CoPt2Ni5 [I4/mmm] | OFR2 (remark: doubtful: it includes the strain energy of another functional's geometry) | formation energy: -0.02 eV per atom
SnZnNa2SSe3 [Cm] | DFT-LDA (remark: doubtful: it includes the strain energy of another functional's geometry) | formation energy: -0.73 eV per atom
Nb2TiSi2C5 [P3m1] | DFT-LDA (remark: doubtful: it includes the strain energy of another functional's geometry) | formation energy: 0.05 eV per atom
CaSiSeO6 [P312] | DFT (r2SCAN) | formation energy: -2.13 eV per atom